DFT results

crystal & space group & functional & result \\
\hline
CaSnSe₃ & Pnma & PBEsol & volume 25.3 Å³ per atom \\
ZrRu₂Si₂ & I4/mmm & HSE06 & density of states within about 0.2 eV of the Fermi level 0.252 states/eV per atom \\